First-principles data

Crystal & Case & Functional & Remark & Result \\
\hline
gas-phase reaction Mg(iPr-amd)2 + NH3 → Mg(NH2)(iPr-amd) + HiPr-amd & iPr-amd: N,N'-diisopropylacetamidinato & ωB97M-V//PBE0-D3(BJ) & not checked against measurements & enthalpy change of the reaction at 298 K 116.1 kJ/mol; reaction Gibbs free energy at 298 K and 1 bar 97 kJ/mol; reaction Gibbs free energy at 500 K and 1 bar 81 kJ/mol; reaction Gibbs free energy at 700 K and 1 bar 65 kJ/mol \\
gas-phase reaction Ru(C2H5)Cp(CO)2 + Si(NH2)4 → Ru(NHSi(NH2)3)(C2H5)(CO)2 + CpH & second reactant: a molecular model of an amino group; surface modeled: silicon nitride & r2SCAN-D4//ωB97X-D3(BJ) (ωB97X-V for some structures) & not checked against measurements; the new group bends back onto the metal, which a surface may not allow & ΔH of reaction at 298 K 94.0 kJ/mol \\
the gas-phase reaction Zn(nBu)Cl → ZnHCl + C4H8 & C4H8: 1-butene & CCSD(T)//PBE0-D3(BJ) & not checked against measurements & enthalpy change of the reaction at 298 K 110.9 kJ/mol \\
gas-phase reaction AsH2(OtBu) → AsH + tBuOH & - & CCSD(T)//PBE0-D3(BJ) & not checked against measurements & enthalpy change of the reaction at 298 K 120.0 kJ/mol \\
the gas-phase reaction Rh(acac)(cod) → Rh(cyclo[CH2CH2CHCHCH2CHCHCH])(acac) + H & acac: acetylacetonate, cod: 1,5-cyclooctadiene & PBE0-D3(BJ) & not checked against measurements & molar reaction enthalpy at 298 K 357.1 kJ/mol; ΔrS(298 K, 1 bar) 131 J/(mol K) \\
the gas-phase ligand exchange Zn(CH3)2 + Zn(C2H5)2 → Zn(C2H5)(CH3) + Zn(C2H5)(CH3) & - & PBE0-D3(BJ)//ωB97X-D3(BJ) & not checked against measurements & ΔH of reaction at 298 K 0.2 kJ/mol \\
gas-phase reaction HfCl3 → HfCl2 + Cl & - & optB88-vdW//PBE0-D3(BJ) & not checked against measurements & molar reaction enthalpy at 298 K 499.8 kJ/mol \\
gas-phase reaction BiH2(iPr) → BiH + C3H8 & - & r2SCAN-D4//PBE0-D3(BJ) & not checked against measurements; spin-orbit coupling is treated only roughly & enthalpy change of the reaction at 298 K -26.2 kJ/mol \\
gas-phase formation of Sc(OOH)Cl2 and HCl from ScCl3 and H2O2 by protonolysis & - & ωB97M-V//ωB97X-D3(BJ) & this method missed its lab check on transition metals' reaction enthalpies & ΔH of reaction at 298 K -17.3 kJ/mol; free enthalpy of reaction ΔrG at 100 °C and 1 bar -13.7 kJ/mol; free enthalpy of reaction ΔrG at 200 °C and 1 bar -12.8 kJ/mol; free enthalpy of reaction ΔrG at 300 °C and 1 bar -12.2 kJ/mol; free enthalpy of reaction ΔrG at 400 °C and 1 bar -11.6 kJ/mol \\
gas-phase activation of HCl by Rh(Me-amd)(CO)2 to give the oxidative addition product RhH(Me-amd)Cl(CO)2 & Me-amd: N,N'-dimethylacetamidinate & PBE0-D3(BJ)//ωB97X-D3(BJ) & the same calculation in ωB97M-V missed its lab check on transition metals' reaction enthalpies; a species has a lower, rearranged form; the path may end in a higher isomer of the product & ΔH of reaction at 298 K -16.1 kJ/mol \\
the gas-phase reaction Hf(vinyl)(OMe)3 → HfH(OMe)3 + C2H2 & - & PBE0-D3(BJ) & not checked against measurements & enthalpy change of the reaction at 298 K 196.0 kJ/mol; entropy change of the reaction at 298 K and 1 bar 133 J/(mol K) \\
gas-phase reaction RhCl(cod) + H2 → RhH(cod) + HCl & cod: 1,5-cyclooctadiene & r2SCAN-D4//PBE0-D3(BJ) & not checked against measurements & enthalpy change of the reaction at 298 K 133.9 kJ/mol \\
the gas-phase reaction MeCpH → MeCp + H & MeCpH: 1-methylcyclopentadiene & r2SCAN-D4//PBE0-D3(BJ) & - & molar reaction enthalpy at 298 K 316.8 kJ/mol \\
the gas-phase oxidative addition RhCp + CH3CH2I → Rh(C2H5)CpI & - & PBE0-D3(BJ)//ωB97X-D3(BJ) & the same calculation in ωB97M-V missed its lab check on transition metals' reaction enthalpies & ΔH of reaction at 298 K -257.0 kJ/mol \\
gas-phase reaction HfI4 + Si(OSiH3)3 → HfI3 + SiI(OSiH3)3 & second reactant: a molecular model of an E′ centre, which is a threefold Si with an unpaired electron; surface modeled: silica & PW6B95-D3(BJ)//ωB97X-D3(BJ) & not checked against measurements; strong spin-orbit coupling is left out & ΔH of reaction at 298 K 11.8 kJ/mol \\
the gas-phase reaction GeMe3(OEt) → GeHMe3 + MeCHO & - & CCSD(T)//PBE0-D3(BJ) & not checked against measurements & enthalpy change of the reaction at 298 K 106.2 kJ/mol \\
exchange reaction Pt(CH2CHCH2)2(g) + SiH2Cl2(g) → Pt(CH2CHCH2)Cl(g) + SiH2ClCH2CHCH2(g) & - & ωB97M-V//ωB97X-D3(BJ) & not checked against measurements & ΔH of reaction at 298 K 67.5 kJ/mol; free enthalpy of reaction ΔrG at 100 °C and 1 bar 52.6 kJ/mol; free enthalpy of reaction ΔrG at 200 °C and 1 bar 49.7 kJ/mol; free enthalpy of reaction ΔrG at 300 °C and 1 bar 47.0 kJ/mol; free enthalpy of reaction ΔrG at 400 °C and 1 bar 44.6 kJ/mol \\
the gas-phase reaction TaH3Cp2 → TaH3Cp + Cp & - & rev-vdW-DF2//PBE0-D3(BJ) & not checked against measurements & molar reaction enthalpy at 298 K 455.5 kJ/mol \\
gas-phase reaction AlHCl2 → AlHCl + Cl & - & PBE0-D3(BJ) & not checked against measurements & molar reaction enthalpy at 298 K 480.1 kJ/mol; ΔrS(298 K, 1 bar) 135 J/(mol K) \\
the gas-phase reaction C6H5NH2 + Si(OCH3)(OSiH3)3 → CH3OH + Si(OSiH3)3(NHC6H5) & second reactant: a molecular model of a methoxy group; surface modeled: silica & r2SCAN-D4//ωB97X-D3(BJ) & not checked against measurements & ΔH of reaction at 298 K 42.5 kJ/mol \\
gas-phase ligand exchange Si(CH3)3(N(CH3)2) + AlH3 → SiH(CH3)3 + AlH2(N(CH3)2) & - & ωB97M-V//ωB97X-D3(BJ) & not checked against measurements & ΔH of reaction at 298 K -40.4 kJ/mol; free enthalpy of reaction ΔrG at 100 °C and 1 bar -42.9 kJ/mol; free enthalpy of reaction ΔrG at 200 °C and 1 bar -44.2 kJ/mol; free enthalpy of reaction ΔrG at 300 °C and 1 bar -45.5 kJ/mol; free enthalpy of reaction ΔrG at 400 °C and 1 bar -46.9 kJ/mol \\
the gas-phase reaction MoOBr4 + SiH4 → Mo(O)HBr3 + SiH3Br & - & ωB97M(2)//PBE0-D3(BJ) & not checked against measurements & enthalpy change of the reaction at 298 K -24.3 kJ/mol \\
gas-phase reaction Hf(CH3)2Cp2 + cyclo[OSiH2OSiH2] → Hf(OSiH2OSiH2CH3)(CH3)Cp2 & second reactant: a molecular model of a siloxane ring of two Si; surface modeled: silica & PW6B95-D3(BJ)//ωB97X-D3(BJ) & not checked against measurements & ΔH of reaction at 298 K -217.0 kJ/mol \\
exchange reaction TaCl5(g) + Al(CH3)3(g) → Ta(CH3)Cl4(g) + Al(CH3)2Cl(g) & - & r2SCAN-D4//ωB97X-D3(BJ) & not checked against measurements & ΔH of reaction at 298 K -40.3 kJ/mol \\